Computed values

trigonal ordered W0.75Mo0.25S0.5Se1.5 (P3m1), neutral S antisite on the W site (S_W) (site 2 of 3), 36-atom cell, from the pure elements | PBE+D3(BJ) | energy of formation 4.8 eV